DFT results

- C$_8$H$_{14}$N$_2$O$_2$ (space group No. 2): r²SCAN+rVV10 energy separation ΔE to the next valence band 0.00 eV
- AlInSc$_2$ (space group No. 123): r²SCAN N(E$_F$) 0.54 per eV per atom